DFT results

Q: What does r2SCAN+rVV10 give for hexagonal NbSi2(10-10) with a bct In(001) overlayer?
A: The work of separation is 1.99 J/m², the shortest interatomic distance across the interface is 2.90 angstrom and the work function of the film minus that of the substrate is 0.344 eV.

Q: What does r2SCAN+rVV10 with HSE06 band edges give for a rhombohedral PdCoO2(01-12) contact to cubic CdTe(110), fit 2 (remark: this method failed a lab check: a barrier's change between two metals on one substrate)?
A: The n-type Schottky barrier is 0.110 eV and the p-type Schottky barrier is 1.18 eV.